With r2SCAN meta-GGA, we obtain for Na5Y4Si4O16F (I-4) (remark: signs depend on the cell's orientation) a piezoelectric charge coefficient d14 of -1.2 pC/N, a piezoelectric charge coefficient d15 of -0.3 pC/N, a piezoelectric charge coefficient d31 of -2.9 pC/N and a piezoelectric charge coefficient d36 of -3.4 pC/N.
Calculations on CaP2N4 (Cc) with r2SCAN meta-GGA (remark: signs depend on the cell's orientation) yield a piezoelectric charge coefficient d31 of -9.8 pC/N, a piezoelectric charge coefficient d32 of -2.9 pC/N, a piezoelectric charge coefficient d33 of 7.5 pC/N and a piezoelectric charge coefficient d35 of 2.9 pC/N.
Calculations on Ba4Si2Te5Se3 (P1) with r2SCAN+rVV10 and r2SCAN (remark: signs depend on the cell's orientation) yield a piezoelectric charge coefficient d11 of -0.7 pC/N, a piezoelectric charge coefficient d12 of -0.4 pC/N, a piezoelectric charge coefficient d13 of 1.4 pC/N, a piezoelectric charge coefficient d14 of 0.4 pC/N, a piezoelectric charge coefficient d15 of -0.9 pC/N and a piezoelectric charge coefficient d16 of 3.8 pC/N.
Calculations on LaAgMo2O8 (I-4) with r2SCAN meta-GGA (remark: signs depend on the cell's orientation) yield a piezoelectric charge coefficient d14 of -4.4 pC/N, a piezoelectric charge coefficient d15 of -9.6 pC/N, a piezoelectric charge coefficient d31 of -2.7 pC/N and a piezoelectric charge coefficient d36 of 6.7 pC/N.
With r2SCAN meta-GGA, we obtain for Zn(IO3)2 (P21) (remark: signs depend on the cell's orientation) a piezoelectric charge coefficient d14 of -2.1 pC/N, a piezoelectric charge coefficient d16 of -40.7 pC/N, a piezoelectric charge coefficient d21 of 1.6 pC/N, a piezoelectric charge coefficient d22 of -43.7 pC/N, a piezoelectric charge coefficient d23 of 4.7 pC/N and a piezoelectric charge coefficient d25 of -3.9 pC/N.
Calculations on ZnIn2TeSe3 (P1) with r2SCAN+rVV10 and r2SCAN (remark: signs depend on the cell's orientation) yield a piezoelectric charge coefficient d11 of 1.7 pC/N, a piezoelectric charge coefficient d12 of -0.8 pC/N, a piezoelectric charge coefficient d13 of -0.8 pC/N, a piezoelectric charge coefficient d14 of -5.8 pC/N, a piezoelectric charge coefficient d15 of 1.0 pC/N and a piezoelectric charge coefficient d16 of 0.3 pC/N.
Calculations on La3AlCrS7 (P21) with r2SCAN and PBEsol+U (remark: signs depend on the cell's orientation) yield a piezoelectric charge coefficient d34 of 3.4 pC/N and a piezoelectric charge coefficient d36 of -2.0 pC/N.
Calculations on sodium nitrite (NaNO2) (Imm2) with r2SCAN meta-GGA (remark: signs depend on the cell's orientation) yield a piezoelectric charge coefficient d15 of 21.9 pC/N, a piezoelectric charge coefficient d24 of -8.8 pC/N, a piezoelectric charge coefficient d31 of 1.6 pC/N, a piezoelectric charge coefficient d32 of 1.1 pC/N and a piezoelectric charge coefficient d33 of -0.8 pC/N.
With r2SCAN meta-GGA, we obtain for Cu2ZnSiTe3S (Cm) (remark: signs depend on the cell's orientation) a piezoelectric charge coefficient d11 of -0.6 pC/N, a piezoelectric charge coefficient d12 of 0.4 pC/N, a piezoelectric charge coefficient d13 of 0.6 pC/N, a piezoelectric charge coefficient d15 of 2.0 pC/N, a piezoelectric charge coefficient d24 of -1.2 pC/N and a piezoelectric charge coefficient d26 of 1.0 pC/N.
With r2SCAN+rVV10 and r2SCAN, we obtain for WMoTe3Se (P3m1) (remark: signs depend on the cell's orientation) a piezoelectric charge coefficient d15 of 0.0 pC/N, a piezoelectric charge coefficient d22 of 0.2 pC/N, a piezoelectric charge coefficient d31 of 0.0 pC/N and a piezoelectric charge coefficient d33 of 0.1 pC/N.
Calculations on Mg3ZnO4 (P-43m) with r2SCAN meta-GGA (remark: signs depend on the cell's orientation) yield a piezoelectric charge coefficient d14 of 9.5 pC/N.
Calculations on Cu2ZnIn2S5 (Cm) with r2SCAN meta-GGA (remark: signs depend on the cell's orientation) yield a piezoelectric charge coefficient d11 of -2.1 pC/N, a piezoelectric charge coefficient d12 of 0.5 pC/N, a piezoelectric charge coefficient d13 of 1.6 pC/N, a piezoelectric charge coefficient d15 of 5.1 pC/N, a piezoelectric charge coefficient d24 of -6.7 pC/N and a piezoelectric charge coefficient d26 of 2.3 pC/N.
Calculations on ZnAl2Te3Se (P1) with r2SCAN+rVV10 and r2SCAN (remark: signs depend on the cell's orientation) yield a piezoelectric charge coefficient d11 of 0.3 pC/N, a piezoelectric charge coefficient d12 of -0.2 pC/N, a piezoelectric charge coefficient d13 of -0.1 pC/N, a piezoelectric charge coefficient d14 of 1.9 pC/N, a piezoelectric charge coefficient d15 of 1.0 pC/N and a piezoelectric charge coefficient d16 of 0.1 pC/N.
With r2SCAN meta-GGA, we obtain for tetragonal ruthenium sesquisilicide (remark: signs depend on the cell's orientation) a piezoelectric charge coefficient d15 of 7.7 pC/N and a piezoelectric charge coefficient d31 of 17.2 pC/N.
Calculations on BaSrY4O8 (Pmc21) with r2SCAN meta-GGA (remark: signs depend on the cell's orientation) yield a piezoelectric charge coefficient d15 of 0.3 pC/N, a piezoelectric charge coefficient d24 of -1.7 pC/N, a piezoelectric charge coefficient d31 of 0.2 pC/N, a piezoelectric charge coefficient d32 of -1.6 pC/N and a piezoelectric charge coefficient d33 of 1.9 pC/N.
With r2SCAN+U and HSE06, we obtain for LaNiTeO6 (C2) (remark: signs depend on the cell's orientation) a piezoelectric charge coefficient d34 of 1.0 pC/N and a piezoelectric charge coefficient d36 of 3.2 pC/N.
With r2SCAN meta-GGA, we obtain for MoCr2Si6 (C222) (remark: signs depend on the cell's orientation) a piezoelectric charge coefficient d14 of -3.9 pC/N, a piezoelectric charge coefficient d25 of 0.7 pC/N and a piezoelectric charge coefficient d36 of -0.9 pC/N.
Calculations on FeSc2TiO6 (P1) with r2SCAN+U and HSE06 (remark: signs depend on the cell's orientation) yield a piezoelectric charge coefficient d31 of -1.4 pC/N, a piezoelectric charge coefficient d32 of -0.3 pC/N, a piezoelectric charge coefficient d33 of -3.6 pC/N, a piezoelectric charge coefficient d34 of -0.4 pC/N, a piezoelectric charge coefficient d35 of -3.9 pC/N and a piezoelectric charge coefficient d36 of 1.9 pC/N.
Calculations on Cu2MoSe4 (I-42m) with r2SCAN+rVV10 and r2SCAN (remark: signs depend on the cell's orientation) yield a piezoelectric charge coefficient d14 of -5.8 pC/N and a piezoelectric charge coefficient d36 of 1.7 pC/N.
Calculations on SrAl2(PO4)2F2 (P212121) with r2SCAN meta-GGA (remark: signs depend on the cell's orientation) yield a piezoelectric charge coefficient d14 of -19.4 pC/N, a piezoelectric charge coefficient d25 of -0.7 pC/N and a piezoelectric charge coefficient d36 of 0.2 pC/N.
With r2SCAN+rVV10 and r2SCAN, we obtain for HgCd2Te3 (Cc) (remark: signs depend on the cell's orientation) a piezoelectric charge coefficient d31 of 1.3 pC/N, a piezoelectric charge coefficient d32 of 1.4 pC/N, a piezoelectric charge coefficient d33 of -2.7 pC/N and a piezoelectric charge coefficient d35 of 0.1 pC/N.
Calculations on Cd2OS (Cmc21) with r2SCAN meta-GGA (remark: signs depend on the cell's orientation) yield a piezoelectric charge coefficient d15 of 18.1 pC/N, a piezoelectric charge coefficient d24 of 19.9 pC/N, a piezoelectric charge coefficient d31 of 13.3 pC/N, a piezoelectric charge coefficient d32 of 23.2 pC/N and a piezoelectric charge coefficient d33 of -47.5 pC/N.
Calculations on ZnBeSe2 (Pmn21) with r2SCAN meta-GGA (remark: signs depend on the cell's orientation) yield a piezoelectric charge coefficient d15 of 2.7 pC/N, a piezoelectric charge coefficient d24 of -1.2 pC/N, a piezoelectric charge coefficient d31 of 0.9 pC/N, a piezoelectric charge coefficient d32 of -1.0 pC/N and a piezoelectric charge coefficient d33 of 0.0 pC/N.
Calculations on MgZnTe2 (Pmc21) with r2SCAN+rVV10 and r2SCAN (remark: signs depend on the cell's orientation) yield a piezoelectric charge coefficient d15 of -5.8 pC/N, a piezoelectric charge coefficient d24 of -4.6 pC/N, a piezoelectric charge coefficient d31 of -1.0 pC/N, a piezoelectric charge coefficient d32 of -1.4 pC/N and a piezoelectric charge coefficient d33 of 1.8 pC/N.
Calculations on SrV3(BO3)4 (P1) with PBEsol+U (remark: signs depend on the cell's orientation) yield a piezoelectric charge coefficient d11 of -0.6 pC/N, a piezoelectric charge coefficient d12 of -3.1 pC/N, a piezoelectric charge coefficient d13 of 0.0 pC/N, a piezoelectric charge coefficient d14 of -2.0 pC/N, a piezoelectric charge coefficient d15 of 0.4 pC/N and a piezoelectric charge coefficient d16 of -8.3 pC/N.
Calculations on Cu2HgSiTeS3 (Cm) with r2SCAN meta-GGA (remark: signs depend on the cell's orientation) yield a piezoelectric charge coefficient d11 of 0.1 pC/N, a piezoelectric charge coefficient d12 of 0.3 pC/N, a piezoelectric charge coefficient d13 of -2.0 pC/N, a piezoelectric charge coefficient d15 of 9.2 pC/N, a piezoelectric charge coefficient d24 of -23.7 pC/N and a piezoelectric charge coefficient d26 of -2.2 pC/N.
Calculations on Sr4Mg3F14 (P-62m) with r2SCAN meta-GGA (remark: signs depend on the cell's orientation) yield a piezoelectric charge coefficient d11 of -9.3 pC/N.
With r2SCAN meta-GGA, we obtain for eulytite (bismuth orthosilicate) (remark: signs depend on the cell's orientation) a piezoelectric charge coefficient d14 of -1.7 pC/N.
Calculations on InAl7N8 (Cm) with r2SCAN meta-GGA (remark: signs depend on the cell's orientation) yield a piezoelectric charge coefficient d11 of 4.9 pC/N, a piezoelectric charge coefficient d12 of -2.2 pC/N, a piezoelectric charge coefficient d13 of -2.2 pC/N, a piezoelectric charge coefficient d15 of 0.1 pC/N, a piezoelectric charge coefficient d24 of 1.3 pC/N and a piezoelectric charge coefficient d26 of -3.2 pC/N.
Calculations on BaAs (P-62m) with r2SCAN+rVV10 and r2SCAN (remark: signs depend on the cell's orientation) yield a piezoelectric charge coefficient d11 of -2.6 pC/N.
With r2SCAN and HSE06, we obtain for AgTiMoO6 (P1) (remark: signs depend on the cell's orientation) a piezoelectric charge coefficient d11 of 0.4 pC/N, a piezoelectric charge coefficient d12 of -1.1 pC/N, a piezoelectric charge coefficient d13 of -0.3 pC/N, a piezoelectric charge coefficient d14 of 0.1 pC/N, a piezoelectric charge coefficient d15 of -4.7 pC/N and a piezoelectric charge coefficient d16 of -3.0 pC/N.
With r2SCAN+U and HSE06, we obtain for SrLaFeSnO6 (Pc) (remark: signs depend on the cell's orientation) a piezoelectric charge coefficient d11 of -1.8 pC/N, a piezoelectric charge coefficient d12 of -0.3 pC/N, a piezoelectric charge coefficient d13 of 1.3 pC/N, a piezoelectric charge coefficient d15 of -1.2 pC/N, a piezoelectric charge coefficient d24 of 1.1 pC/N and a piezoelectric charge coefficient d26 of -1.0 pC/N.